Computed values

Formula & Symmetry & Case & measured & Theory & Remark & Result \\
\hline
rock salt tin antimonide & Fm-3m, No. 225 & neutral antisite Sb on the Sn sublattice, 32-atom cell & - & GGA-PBEsol & - & mean density of states in a window of roughly ±0.4 eV centred on EF 0.469 states/eV per atom \\
ordered Ta0.5Nb0.5N (100) surface & Imm2, No. 44 & 5.8 Å film & - & optB88-vdW & - & work function 5.07 eV \\
MnGa & - & (101) film, about 9 Å thick ({111} on the underlying cubic axes), with Hg for the outermost Ga & - & GGA-PBEsol & - & magnetic moment per atom 1.58 Bohr magnetons per atom \\
Ga3TeSe2 & - & sheet & - & HSE06 & doubtful: the run may have ended in a false, metastable or unconverged electronic or spin state & IP 6.06 eV \\
TaMo & Cmmm, No. 65 & W on the Ta site, 1 in 16 & - & GGA-PBEsol & - & mean density of states in a window of roughly ±0.4 eV centred on EF 0.662 states/eV per atom \\
HfWO5 & Pm, No. 6 & - & - & GGA-PBE & - & lattice parameter along the a axis 3.914 Å; length of lattice vector b 3.825 Å; cell length c 6.659 Å; density 7.470 g/cc; average nearest-neighbor distance 1.906 Å; avg. distance from W to its 6 NNs 1.937 Å \\
Zn2NCl & R3m & sheet, 3 layers & - & LDA & doubtful & work function 3.96 eV \\
TiNbC2 & P4/mmm, No. 123 & - & - & GGA-PBEsol & - & lattice parameter along the a axis 3.101 Å; cell length c 4.367 Å; density 6.517 g/cc; average nearest-neighbor distance 2.184 Å; avg. distance from C to its 6 NNs 2.190 Å \\
GaAl2SbAs2 & F222, No. 22 & - & - & GGA-PBE & - & hole eff. mass (directional harmonic avg.) 0.134 m0; max. Γ phonon freq. (computed cell) 356.2 cm⁻¹ \\
Ti2TaVSi4 & Pmm2, No. 25 & neutral antisite Si on the Ti sublattice (next to 8 Si and 4 V), 32-atom cell & - & GGA-PBE & - & mean density of states in a window of roughly ±0.4 eV centred on EF 0.592 states/eV per atom \\
Al2CS & R3m, No. 160 & Cl on the S site, 1 in 7 & - & HSE06 & doubtful & total magnetization of the cell 0.250 Bohr magnetons; max. atomic spin moment ms 0.006 Bohr magnetons \\
ordered In0.25Ga0.75As (010) surface & Cm, No. 8 & 10.4 Å film & - & revTPSS & - & IP 5.07 eV \\
MoIr (10-10) surface & R-3m, No. 166 & 3.9 Å film & - & MACE-MPA-0 (machine-learned potential) & - & surface energy γ 2.59 J/m2 \\
WC-type niobium mononitride (11-20) surface & - & 7.4 Å film & NbN (phase not stated): work function 3.92 eV & GGA-PBE & - & work function 4.04 eV \\
phenacite-type germanium(IV) nitride (0001) surface & - & 6.1 Å film & - & LDA & - & surface energy γ 2.32 J/m2 \\
ordered Ga0.6Al0.4P0.8As0.2 & R3m, No. 160 & - & - & GGA-PBE & - & second-order elastic constant C13 35.49 GPa; second-order elastic constant C33 156.4 GPa; second-order elastic constant C44 41.75 GPa \\
Na4SbVAs4 (010) surface & I222, No. 23 & 7.0 Å film & - & PET-MAD-S 1.6 (machine-learned potential) & - & surface energy γ 0.38 J/m2 \\
CrPS4 (chromium thiophosphate) & - & sheet & - & r²SCAN & - & magnetic moment per atom 0.50 Bohr magnetons per atom \\
Cd2Sn2AsP3 & C2 & - & - & r²SCAN & - & density 4.993 g/cc; average nearest-neighbor distance 2.548 Å; lattice parameter along the a axis 13.13 Å; length of lattice vector b 5.969 Å; cell length c 5.999 Å; β (conventional cell) 117.0 degrees \\
Ga5Al2As7 & Cm, No. 8 & neutral As vacancy defect (site 2 of 7), 42-atom cell, from the pure elements & - & r²SCAN & doubtful: it includes the strain energy of another functional's geometry & E_form 3.71 eV \\
ordered ZnSe0.5Te0.5 & P3m1, No. 156 & - & ZnSe0.5Te0.5 (alloy, F-43m): band gap 2.3 eV & HSE06@PBE & - & theoretical max. energy gap near EF 1.473 eV; theoretical energy separation between the highest filled and lowest empty states 1.473 eV \\
PdNiSi2 (100) surface & Pmn21, No. 31 & 5.1 Å film & - & GGA-PBE & - & work function 4.47 eV \\
Al2NP (11-20) surface & P3m1, No. 156 & 5.2 Å film & - & LDA & - & IP 5.49 eV \\
CuGaS2 (copper gallium disulfide) & Pmn21, No. 31 & (100) face, 3.8 Å film & - & PBE+D3 & - & conduction band minimum below the vacuum level 4.05 eV \\
Al4C3 (aluminium carbide) & C2/m, No. 12 & Ge on the Al site (site 1 of 2), under +1.2% of biaxial strain in the (11-20) plane, 1 in 16 & - & PBE+D3 & doubtful: it includes the strain energy of another functional's geometry & substitutional energy 2.33 eV \\
SiGe3 & Imm2 & (010) surface, 19.6 Å film, hydrogen-capped & - & HSE06 & - & theoretical band gap Eg 0.90 eV \\
ordered GaSe0.5S0.5 & P-3m1, No. 164 & sheet, 3 layers & - & PBEsol+D3(BJ) & - & cleavage energy Ecl 0.47 J/m2 \\
ordered GaP0.2As0.4Sb0.4 & R3m, No. 160 & - & - & PET-OMat-S (machine-learned potential) & - & formation energy -0.22 eV atom⁻¹ \\
BiSbSeTe2 & P21/m, No. 11 & sheet, 2 layers & - & GGA-PBE & - & IP 4.89 eV \\
GeSi2N4 & Cc, No. 9 & O on the N site (site 2 of 4), 1 in 16 & - & GGA-PBE & - & substitutional energy 0.50 eV \\
ordered Si0.5Sn0.5 (100) surface & Imm2, No. 44 & 8.4 Å film, hydrogen-capped & - & GGA-PBEsol & - & IP 4.53 eV \\
Ba4SrCdO6 & Pmmm, No. 47 & - & - & PBE+D3 & doubtful: the cell and its end members may not have kept one structure & E_mix (ref. Sr5CdO6 and Ba5CdO6, both Pmmm) 7.338 meV/atom \\